crystal  symmetry  system  method  ΔHf [eV atom⁻¹]
TiOCl  Pmmn, #59  2D form, 1 layer  r2SCAN+D3(BJ)  -2.56